Computed values

cubic YNiSb (No. 216), -2.4% biaxial strain in the (001) plane; DFT-PBEsol (remark: without LO-TO splitting); maximum zone-center phonon frequency (no LO-TO splitting) 222 cm⁻¹